Simulation summary

| Crystal | Symmetry | Case | Theory | Energy relative to the unstrained cell [meV/atom] | Mean in-plane stress, positive in tension [GPa] |
|---|---|---|---|---|---|
| monoclinic antimony pentoxide | P2_1/c, No. 14 | -0.8% equibiaxial strain in (100) | DFT (r2SCAN) | 1.533 | -2.696 |